First-principles data

Within DFT-r2SCAN, O replacing C paired with Al replacing Si (O$_\text{C}$–Al$_\text{Si}$) in 4H-silicon carbide (4H polytype, charge -1, on the Si site with 4 C at 1.88 to 1.89 Å and the C site with 4 Si at 1.88 to 1.90 Å) (remark: such values missed their lab check; the frozen core may make Si's shifts 10 to 20% too large) is found to have an initial-state Si 2p binding-energy shift from the perfect crystal (one atom 3.6 Å from the defect's centre) of -0.23 eV and an initial-state Si 2p binding-energy shift from the perfect crystal (one atom 3.7 Å from the defect's centre) of -0.56 eV.